Computed values

A vacancy of P in zinc-blende GaP (space group F-43m) (charge +2, spin 1/2, about C3v symmetry, nucleus: Ga with 3 P at 2.31 Å, 4.32 Å from the atom with the most spin) was studied in r2SCAN on HSE06 geometries (remark: this charge is never the stable one), where its ∫(ρ↑ − ρ↓) dV over the atom's Voronoi cell equals 0.139 electrons. the appearance of I⁺ from gaseous MgI(OH) under electron impact (co-products: Mg(OH) + 2 e⁻) was studied in ωB97M-V//ωB97X-D3(BJ) (remark: not checked against measurements), where its thermochemical threshold Eth(0 K) equals 13.78 eV.